Computed values

Crystal  Case  Theory  Remark  E_rem, lowest value among the sites found, any ligands sourced from the surface [eV]
silicon (111) surface, fully fluorine-terminated with one F per top Si atom, after adsorbing 5.2 F per nm²  removal of one surface atom as SiF4(g), simulation cell with a 1.15 nm² cross-section parallel to the surface  r²SCAN+rVV10  not checked against measurements; a rebuilt layer, which a real surface needn't reach; an upper bound  2.00
initially bare c-TaN(100), with 5.2 N per nm² each exchanged for 2 O  removal of one surface atom as TaO2(g), simulation cell with a 0.77 nm² cross-section parallel to the surface  r²SCAN+rVV10  not checked against measurements; a rebuilt layer, which a real surface needn't reach; an upper bound; r2SCAN+rVV10's magnetism here may be an artefact; the slab may be too thin; the starting surface has a lower form  9.86
rearranged form of bare C54-TiSi2(001), after adsorbing 11.5 Br per nm²  removal of one surface atom as TiBr3(g), simulation cell with a 1.57 nm² cross-section parallel to the surface  rev-vdW-DF2//r²SCAN+rVV10  not checked against measurements; a rebuilt layer, which a real surface needn't reach; an upper bound  2.02
N-covered Ru(10-10) at a coverage of 8.7 N atoms/nm², starting from the clean surface  removal of one surface atom as Ru(g), simulation cell with a 0.92 nm² cross-section parallel to the surface  r²SCAN+rVV10  not checked against measurements; an upper bound; its electronic state is in doubt; r2SCAN+rVV10's magnetism here may be an artefact  7.72
diamond(100)-(2×1), with one H on each dimer atom, after adsorbing 2.0 HCl per nm²  removal of one surface atom as CH2(g), 1.01 nm² cell  r²SCAN+rVV10  not checked against measurements; a rebuilt layer, which a real surface needn't reach; an upper bound  5.90
O-covered Rh(111) at a coverage of 8.0 O atoms/nm², starting from the clean surface  removal of one surface atom as RhO2(g), simulation cell with a 0.75 nm² cross-section parallel to the surface  rev-vdW-DF2//r²SCAN+rVV10  not checked against measurements; an upper bound; r2SCAN+rVV10's magnetism here may be an artefact  5.85
initially bare Si0.5Ge0.5(100), with buckled dimers (p(2×2)), after adsorbing 4.9 H per nm²  removal of one surface atom as SiH4(g), 1.23 nm² cell  HSE06//r²SCAN+rVV10  not checked against measurements; an upper bound; one random arrangement of the alloy  4.13
bare rutile SnO2(110) after adsorption of 4.7 H per nm²  removal of one surface atom as H2O(g), simulation cell with a 1.29 nm² cross-section parallel to the surface  RPBE//r²SCAN+rVV10  not checked against measurements; a rebuilt layer, which a real surface needn't reach; an upper bound; electrons probably enter the slab's conduction band, so it's sensitive to the cell and method; sensitive to the slab's thickness  0.69
InP (110) surface, bare before adsorption, with 12.2 × 10¹⁴ I atoms/cm² adsorbed  removal of one surface atom as PI3(g), simulation cell with a 1.47 nm² cross-section parallel to the surface  rev-vdW-DF2//r²SCAN+rVV10  not checked against measurements; a lower structure may exist; a rebuilt layer, which a real surface needn't reach; an upper bound  1.54
F/4H-SiC(11-20) at 18.6 F per nm², starting from the bare surface  removal of one surface atom as SiF3(g), simulation cell with a 1.07 nm² cross-section parallel to the surface  rev-vdW-DF2//r²SCAN+rVV10  not checked against measurements; a rebuilt layer, which a real surface needn't reach; an upper bound  3.33
(10-10) surface of AlN, capped with one OH per top-layer Al and one H per top-layer N, after uptake of 8.6 HF per nm²  removal of one surface atom as AlF3(g), simulation cell with a 0.93 nm² cross-section parallel to the surface  HSE06//r²SCAN+rVV10  not checked against measurements; a rebuilt layer, which a real surface needn't reach; an upper bound; the starting surface has a lower form  3.38
initially bare a-InGaZnO4 with 7.7 HBr adsorbed per nm²  removal of one surface atom as GaBr3(g), simulation cell with a 1.16 nm² cross-section parallel to the surface  HSE06//r²SCAN+rVV10  not checked against measurements; a rebuilt layer, which a real surface needn't reach; an upper bound; one patch of a glass that a learned potential made  3.42
H-terminated Ge(110) (one H per top Ge atom) with 2.2 HCl per nm² adsorbed  removal of one surface atom as GeH3(g), simulation cell with a 1.36 nm² cross-section parallel to the surface  HSE06//r²SCAN+rVV10  not checked against measurements; a rebuilt layer, which a real surface needn't reach; an upper bound  2.84
ZrN (100) surface, bare before adsorption, with 1.2 × 10¹⁴ H atoms/cm² adsorbed  removal of one surface atom as ZrH(g), simulation cell with a 0.84 nm² cross-section parallel to the surface  RPBE//r²SCAN+rVV10  not checked against measurements; an upper bound  7.74
In0.5Ga0.5As (110) surface, bare before adsorption, with 5.5 × 10¹⁴ Cl atoms/cm² adsorbed  removal of one surface atom as InCl(g), simulation cell with a 1.46 nm² cross-section parallel to the surface  r²SCAN+rVV10  not checked against measurements; a rebuilt layer, which a real surface needn't reach; an upper bound; the alloy is an ordered stand-in  2.28
O-covered Au(111) at a coverage of 3.4 O atoms/nm², starting from the clean surface  removal of one surface atom as AuO(g), simulation cell with a 0.87 nm² cross-section parallel to the surface  RPBE//r²SCAN+rVV10  not checked against measurements; a rebuilt layer, which a real surface needn't reach; an upper bound  3.16